r²SCAN run on Na2H2OSe in Pm, same cell size and shape as Na2H2OS finished: computed band gap E_g = 2.9 eV
HSE06@PBE run on zinc-blende silicon carbide finished: computed band gap E_g = 2.3 eV; vs experimental value: band gap 2.39 eV (3C)
HSE run on Cu2InAlO4 in C2/m finished: computed band gap E_g = 2.5 eV
LDA run on Sr2ZrSnO6 in P4/mbm finished: computed band gap E_g = 2.6 eV